Cu16 In1 La15 O48 [#146], element: In by r2SCAN+U → field gradient Vzz at In 10.37 10²¹ V/m², asymmetry η of the gradient at In 0.00, quadrupole coupling of ¹¹⁵In 193.6 MHz, frequency of ¹¹⁵In's highest NQR line 32.3 MHz